| Formula | Space group | Case | Functional | Remark | Result |
|---|---|---|---|---|---|
| SrYAgSe3 | Cmcm | S substituting for Se (5-fold site), 1 in 18 | HSEsol | - | calculated maximum bandgap in the neighbourhood of the Fermi energy 2.263 eV; calculated energy separation between the highest filled and lowest empty states 2.263 eV |
| monoclinic GeSi5 | P2, monoclinic | neutral vacancy on the Si sublattice (site 5 of 5), Ge-rich limit, 48-atom supercell | PET-OMat-S (machine-learned potential) | - | ΔE_f 3.4 eV |
| rhombohedral AuSn2Bi | R-3m, rhombohedral | - | GGA-PBEsol | - | cell volume per atom 26 A^3/atom |
| tetragonal ordered Sr0.5Ca0.5TiO3 | I-42m, tetragonal | neutral vacancy on the Ti sublattice, 40 atoms/cell | r²SCAN | - | M_tot per cell 4 μB; max. atomic spin moment m_s 0.408 μB |
| monoclinic Sc2Co2RhSn2 | Cm, monoclinic | - | r²SCAN | - | cell volume per atom 17 A^3/atom |
| trigonal W5AlN6 | P3m1, trigonal | neutral vacancy on the Al sublattice, 48-atom cell, chemical potentials of the pure elements | PET-MAD-S 1.6 (machine-learned potential) | - | ΔE_f 4.4 eV |
| CsMo3Te3 | P63/m | (10-10) surface, 8.7 Å film | LDA | doubtful | workfunction 3.1 eV |
| Sc4Au3In | R-3m | - | r2SCAN+SOC | - | DOS within ~0.4 eV of E_F 0.710 states/eV per atom |
| hexagonal Ca3Bi2Sb | P63/mcm, hexagonal | Ti substitutional on Ca, 8.33% Ti-doped | HSE06 | - | calculated energy separation between the highest filled and lowest empty states 0.000 eV |
| monoclinic MoVSeTe3 | C2/m, monoclinic | atomically thin sheet, 3 layers thick | r2SCAN+rVV10 | - | DOS within ~0.2 eV of E_F 0.623 states/eV per atom |
| orthorhombic BaIrPdIn2 | Cmme, orthorhombic | - | r²SCAN | - | unit cell dimension a 6.701 Å; length of lattice vector b 6.703 Å; unit-cell parameter c 10.74 Å |
| Ti2AlN MAX phase | - | Li substitutional on Ti, site fraction 1/16 | PET-OMat-S (machine-learned potential) | - | ΔE_sub 1.9 eV |